Computed values

1. cubic GaNiGe (space group F-43m, no. 216): r²SCAN reflectivity at 450 nm 66 %, reflectivity at 550 nm 45 %, reflectivity at 633 nm 40 %, reflectivity at 650 nm 41 %
2. orthorhombic In4Pt4La3 (space group Immm, no. 71): r²SCAN electron occupation of the 5d subshell per lanthanum atom 2.0, band center ε_5d − EF of occupied La states -2.76 eV, electron occupation of the 4f subshell per lanthanum atom 0.2, band center ε_4f − EF of occupied La states -2.14 eV, electron occupation of the 5d subshell per platinum atom 9.0, band center ε_5d − EF of occupied Pt states -3.38 eV
3. minyulite (KAl2(PO4)2(OH)·4H2O): r2SCAN+rVV10 B0 61 GPa
4. orthorhombic ZrBa3As3 (space group Cmce, no. 64): r2SCAN+rVV10 electric field gradient Vzz at Zr -6.08 ×10²¹ V/m², Zr quadrupolar asymmetry parameter ηQ 0.37, magnitude of the Zr quadrupole coupling constant 25.9 MHz, maximum zirconium nuclear quadrupole resonance (NQR) frequency 7.57 MHz